Calculated properties

| formula | case | functional | remark | E_sub (Zr replacing Pt, solid Zr and Pt as references) [eV] |
|---|---|---|---|---|
| Zr_Pt in PtSi(011) (Si-terminated, site depth 4.0 Å) | cell edges b₀ < a₀ < c₀ | r2SCAN+rVV10 on rescaled rev-vdW-DF2 geometries | the same calculation in rev-vdW-DF2 missed its lab check on pure metals | 0.68 |